First-principles data

LAK on r2SCAN geometries predicts that an O atom (bonded to 2 In, 1 Ga and 1 Zn; 2.65 Å from the defect) at an O vacancy holding two H (charge +2; as one H on metal and a hydroxyl; the missing O was bonded to 1 Ga and 2 Zn; nearest metals Ga at 1.8 Å, Zn at 2.5 Å, Zn at 2.8 Å, In at 3.1 Å and Ga at 3.7 Å) in low-density amorphous InGaZnO4 (4.75 g/cm³) (remark: such values missed their lab check; a learned potential made the glass) has a C_Q(¹⁷O) of -2.11 MHz.

r2SCAN with semicore states gives an O atom (bonded to 3 Ga at 1.87 to 1.96 Å) in amorphous Ga-Zn mixed oxide with a molar Ga-to-Zn ratio of 1:2 (quenched sample no. 1, free of defects) (remark: such values missed their lab check; a learned potential made the glass) a C_Q(¹⁷O) of 6.04 MHz.

LAK on r2SCAN geometries gives an O atom (bonded to 2 In and 2 Ga at 1.92 to 2.28 Å) in amorphous In-Ga-Zn oxide (In:Ga:Zn = 2:2:1) (defect-free, quenched sample 4) (remark: such values missed their lab check; a learned potential made the glass; the sign means little, as η is near 1) a C_Q(¹⁷O) of 2.33 MHz.

LAK on r2SCAN geometries predicts that an O atom (bonded to 2 In and 1 Ga at 1.82 to 2.29 Å) in a-InGaZnO (In:Ga:Zn = 2:1:3) (quenched sample no. 2, free of defects) (remark: such values missed their lab check; a learned potential made the glass) has a C_Q(¹⁷O) of 4.64 MHz.

r²SCAN gives an O atom (bonded to 2 Ga and 1 Zn; 3.03 Å from the defect) at interstitial H (charge +1; as a hydroxyl; nearest metals Ga at 2.5 Å, In at 2.6 Å, Zn at 2.7 Å, Ga at 2.9 Å and Ga at 3.3 Å) in a-InGaZnO (In:Ga:Zn = 1:3:2) (remark: such values missed their lab check; a learned potential made the glass) a C_Q(¹⁷O) of 4.50 MHz and an electric-field-gradient (EFG) asymmetry η of 0.24.

HSE06 on r2SCAN geometries predicts that an O atom (bonded to 2 In and 1 Ga at 1.80 to 2.16 Å) in a-InGaZnO (In:Ga:Zn = 2:1:1) (quenched sample no. 5, free of defects) (remark: such values missed their lab check; a learned potential made the glass) has a C_Q(¹⁷O) of -3.70 MHz.

HSE06 on r2SCAN geometries predicts that an O atom (bonded to 2 In and 1 Zn; 3.43 Å from the defect) at an O vacancy (charge +2; the missing O was bonded to 3 In; nearest metals In at 2.2 Å, In at 2.9 Å, In at 3.0 Å, Zn at 3.1 Å and Ga at 3.6 Å) in a-InGaZnO (In:Ga:Zn = 2:1:2) (remark: such values missed their lab check; a learned potential made the glass) has a C_Q(¹⁷O) of 5.45 MHz.

r2SCAN with semicore states predicts that an O atom (bonded to 4 Ga at 1.93 to 2.10 Å) in amorphous Ga2O3 (defect-free, quenched sample 3) (remark: such values missed their lab check; a learned potential made the glass) has a C_Q(¹⁷O) of 3.40 MHz.

r²SCAN gives an O atom (bonded to 1 In, 2 Ga and 1 Zn; 3.32 Å from the defect) at interstitial H (charge -1; as a hydroxyl; nearest metals Ga at 2.5 Å, Ga at 2.6 Å, Ga at 2.6 Å, Ga at 2.6 Å and In at 2.6 Å) in a-InGaZnO (In:Ga:Zn = 1:2:1) (remark: such values missed their lab check; a learned potential made the glass; metals trap two of the electrons, and in HSE06 such forms are almost never as stable as charge +1) a C_Q(¹⁷O) of 2.13 MHz and an electric-field-gradient (EFG) asymmetry η of 0.36.

r²SCAN gives an O atom (bonded to 3 In at 2.03 to 2.16 Å) in amorphous In-Ga-Zn oxide (In:Ga:Zn = 10:1:1) (defect-free, quenched sample 2) (remark: such values missed their lab check; a learned potential made the glass) a C_Q(¹⁷O) of 5.13 MHz and an electric-field-gradient (EFG) asymmetry η of 0.42.

HSE06 on r2SCAN geometries gives an O atom (bonded to 3 In; 3.29 Å from the defect) at an O vacancy (charge 0; the missing O was bonded to 3 In and 1 Ga; nearest metals Ga at 1.6 Å, In at 1.9 Å, In at 2.4 Å, In at 2.5 Å and In at 3.7 Å) in amorphous In-Ga mixed oxide with a molar In-to-Ga ratio of 3:1 (remark: such values missed their lab check; a learned potential made the glass) a C_Q(¹⁷O) of 2.87 MHz.

r2SCAN with semicore states predicts that an O atom (bonded to 2 In and 2 Zn at 1.96 to 2.18 Å) in a-InGaZnO (In:Ga:Zn = 3:1:1) (quenched sample no. 4, free of defects) (remark: such values missed their lab check; a learned potential made the glass) has a C_Q(¹⁷O) of 1.92 MHz.